First-principles data

GAM predicts that ordered AlP$_{0.125}$As$_{0.875}$ (space group R3) has a calculated largest spacing between adjacent energy levels near the Fermi level of 0.410 eV and a calculated E$_{gap}$ (HOMO-LUMO) of 0.410 eV. LAK predicts that Ca$_{3}$PBr$_{2}$Cl (space group P4/mmm) has a directional harmonic mean hole mass ⟨1/m$_{h}$*⟩⁻¹ of 0.508 m_0 and an enthalpy of mixing ΔH$_{mix}$ from the Pm$\bar{3}$m end members Ca$_{3}$PBr$_{3}$ and Ca$_{3}$PCl$_{3}$ of 5.510 meV/atom. DFT (LDA) predicts that the (010) surface of Ni$_{3}$Fe$_{2}$Mn (space group Amm2) (3.4 Å film) has a net magnetization of 1.99 μB per atom. DFT-HSE06 gives a Si-on-Ga substitution (Si$_{Ga}$) in Ga$_{2}$Mg$_{5}$Ca (space group Immm) (1 in 6) an energy of substitution of 0.10 eV.